Calculated properties

When K4Na2AsBi [P-6m2] is calculated with hybrid DFT (HSE06), the formation energy is -0.43 eV per atom.

We ran MACE-MPA-0 (machine-learned potential) on Cd2Zn2S3Te [R3m] and found that its lowest optical phonon frequency at Γ (imaginary shown as negative) is 26.82 cm^-1.

When Ga2AsTe [R-3m] is calculated with OFR2, the formation energy is -0.15 eV per atom.

We ran DFT (r2SCAN) on InAlN2 [I-42d] (uniaxial strain ∥ [001]: -1.5%, transverse dimensions constant) and found that its average nearest-neighbor distance ⟨dNN⟩ is 1.954 Å, its shortest bond length from In to its first coordination sphere is 2.156 Å and its maximum first-shell bond length around indium is 2.156 Å.